When CaLi2SiO4 [Pmc2_1] is calculated with r2SCAN, the high-frequency dielectric constant is 2.85, the lowest optical phonon frequency at Γ is 57 1/cm, the highest phonon frequency at Γ with the non-analytical term correction is 1020 1/cm and the mean polar phonon frequency is 125 1/cm.
When InCd4Cu3Pd2 [P4/mmm] is calculated with r2SCAN, the mean atomic volume is 16.3 Å³/atom.